Simulation summary

LiAlS<sub>3</sub>O<sub>6</sub>Cl<sub>4</sub> [Pnma, No. 62]
functional: r2SCAN+rVV10
mean Bader charge (Li): 0.93 e
mean Bader charge (Al): 2.46 e
mean Bader charge (S): 2.49 e
mean Bader charge (Cl): -0.80 e
mean Bader charge (O): -1.28 e

K<sub>2</sub>MgBe<sub>2</sub>Se<sub>4</sub> [C2/m, No. 12]
functional: r2SCAN
electron effective mass: 0.49 electron masses

Ni<sub>2</sub>PuO<sub>6</sub> [Pnnm, No. 58]
functional: HSE06
calculated gap of one spin: 3.46 eV

Ni7UO2(BO4)2(BO3)2 [Pnnm]
functional: r2SCAN+U
electron mass (along a): 13 m_e

YHf<sub>5</sub>N<sub>6</sub> [C2/m, No. 12]
functional: r2SCAN
permittivity at 633 nm (ε1): -13
permittivity at 633 nm (ε2): 1.4

Mn2Al3Si [Fd-3m]
functional: r2SCAN
quadrupole coupling size (Al): 9.70 MHz
highest NQR line (Al): 2.83 MHz
field gradient Vzz (Si): -5.65 ×10²¹ V/m²
field gradient's asymmetry (Si): 0.08

MgGa<sub>2</sub>SiN<sub>4</sub> [I-42m, No. 121]
functional: r2SCAN + spin-orbit coupling
valence spin splitting: 0.00 meV
conduction spin splitting: 0.00 meV

Sc<sub>3</sub>Pd<sub>2</sub>Si<sub>3</sub> [Cmcm, No. 63]
functional: r2SCAN
mean Bader charge (Sc): 1.58 e
mean Bader charge (Pd): -1.24 e
mean Bader charge (Si): -0.75 e